{"formula": "Hf6FeNi", "sg": "I4/mmm", "xc": "PBEsol", "bulk modulus [GPa]": 132}
{"formula": "CN2Nb3", "sg": "P21, #4", "xc": "PBEsol", "remark": "doubtful: it relaxed to a cell whose proportions differ from the given one's by over 8%", "bulk modulus [GPa]": 331}
{"formula": "SrCd6Ag4", "sg": "P-6m2", "xc": "r2SCAN", "bulk modulus [GPa]": 62}
{"formula": "Cu5Ni6Ta", "sg": "P2/m, #10", "xc": "EAM (force field)", "bulk modulus [GPa]": 161}
{"formula": "Co5FePt6", "sg": "P4/mmm, #123", "xc": "PBEsol", "bulk modulus [GPa]": 250}
{"formula": "ordered Sr3Al0.5Ga0.5O", "sg": "Fm-3m, #225", "xc": "HSE06", "bulk modulus [GPa]": 42}
{"formula": "Ag2BiF8Sb", "sg": "I4/mmm, #139", "xc": "r2SCAN", "bulk modulus [GPa]": 85}
{"formula": "AuIn3", "sg": "Pmmn, #59", "xc": "PET-OMat-S (machine-learned potential)", "remark": "doubtful: it relaxed to a cell whose proportions differ from the given one's by over 8%", "bulk modulus [GPa]": 38}
{"formula": "Co5CuTi2", "sg": "I4/mmm, #139", "xc": "MACE-MPA-0 (machine-learned potential)", "bulk modulus [GPa]": 201}
{"formula": "CdInPSe", "sg": "R3m", "xc": "PET-MAD-S 1.6 (machine-learned potential)", "bulk modulus [GPa]": 57}
{"formula": "BrTeY", "sg": "Pmmn, #59", "xc": "MACE-MPA-0+D3(BJ) (machine-learned potential)", "bulk modulus [GPa]": 23}
{"formula": "BaSSr2Te2", "sg": "C2/c, #15", "xc": "r2SCAN", "bulk modulus [GPa]": 37}